Task: estimate the LDA+SOC result for 1T-hafnium(IV) selenide in #164 (under an applied pressure of 6 GPa).
Answer: volume per atom 20.8 Å^3/atom

Task: estimate the GGA-PBEsol result for In₅P₃As₂ in #44.
Answer: minimum optical phonon frequency ω_min at the Γ point (imaginary modes negative) 45.76 1/cm, orientation-averaged phonon thermal conductivity at room temperature 26.12 W m⁻¹ K⁻¹ and average lattice thermal conductivity of the isotopically pure crystal at room temperature 26.19 W m⁻¹ K⁻¹